Computed values

Cu4ZnFeGe2S8 in Amm2, at 600 K
functional: r2SCAN meta-GGA
κL along a in a single 100 nm grain: 2.4 W/m·K
single-grain lattice thermal conductivity κl (b axis, 100 nm grain): 2.4 W/m·K
intragranular κ_lat along the c axis (grain size 100 nm): 2.1 W/m·K

MgTe in P42/mnm, at 300 K
functional: r2SCAN+rVV10
κL along a in a single 100 nm grain: 2.7 W/m·K
single-grain lattice thermal conductivity κl (b axis, 100 nm grain): 2.7 W/m·K
intragranular κ_lat along the c axis (grain size 100 nm): 3.6 W/m·K

Gd2O2Se in P-3m1, at 300 K
functional: r2SCAN meta-GGA
κL along a in a single 100 nm grain: 9.4 W/m·K
single-grain lattice thermal conductivity κl (b axis, 100 nm grain): 9.4 W/m·K
intragranular κ_lat along the c axis (grain size 100 nm): 5.6 W/m·K

Zr2Pt2AlBi in I-42d, at 600 K
functional: r2SCAN meta-GGA
κL along a in a single 100 nm grain: 2.9 W/m·K
single-grain lattice thermal conductivity κl (b axis, 100 nm grain): 2.9 W/m·K
intragranular κ_lat along the c axis (grain size 100 nm): 2.6 W/m·K

lithium pyrophosphate (Li₄P₂O₇) in P-1, No. 2, temp. 300 K
functional: r2SCAN meta-GGA
κL along a in a single 100 nm grain: 3.9 W/m·K
single-grain lattice thermal conductivity κl (b axis, 100 nm grain): 3.5 W/m·K
intragranular κ_lat along the c axis (grain size 100 nm): 3.8 W/m·K

Cu₂Ga₂Te₃Se in C2, No. 5, temp. 300 K
functional: r2SCAN+rVV10
κL along a in a single 100 nm grain: 4.3 W/m·K
single-grain lattice thermal conductivity κl (b axis, 100 nm grain): 4.4 W/m·K
intragranular κ_lat along the c axis (grain size 100 nm): 4.4 W/m·K

Bi3GaS6 in Cmc21, at 300 K
functional: r2SCAN+rVV10
κL along a in a single 100 nm grain: 0.58 W/m·K
single-grain lattice thermal conductivity κl (b axis, 100 nm grain): 0.48 W/m·K
intragranular κ_lat along the c axis (grain size 100 nm): 0.69 W/m·K

Ce₃BeCrS₇ in P6₃, No. 173, temp. 300 K
functional: r2SCAN meta-GGA
κL along a in a single 100 nm grain: 1.2 W/m·K
single-grain lattice thermal conductivity κl (b axis, 100 nm grain): 1.2 W/m·K
intragranular κ_lat along the c axis (grain size 100 nm): 2.5 W/m·K